First-principles data

Compound  Space group  System  Functional  Result
B2 MgTl  Pm-3m  r2SCAN structure  r2SCAN  G/A (ballistic) across (001) 0.781 ×10¹⁵ S/m²; G/A (ballistic) across (110) 0.863 ×10¹⁵ S/m²; G/A (ballistic) across (111) 0.908 ×10¹⁵ S/m²
CaRu$_{2}$P$_{2}$  I4/mmm, tetragonal  geometry optimized at the r²SCAN level  r2SCAN + spin-orbit coupling  G/A (ballistic) across (001) 0.474 ×10¹⁵ S/m²; G/A (ballistic) across (100) 0.378 ×10¹⁵ S/m²; G/A (ballistic) across (110) 0.360 ×10¹⁵ S/m²; G/A (ballistic) across (101) 0.389 ×10¹⁵ S/m²; G/A (ballistic) across (111) 0.369 ×10¹⁵ S/m²